PdPtS2 (space group P-4m2) by DFT-r2SCAN → crystal density 8.09 g/cm^3, decomposition energy ΔE$_d$ (compound minus competing phases) 3 meV atom⁻¹, cohesive energy of the solid 4.43 eV per atom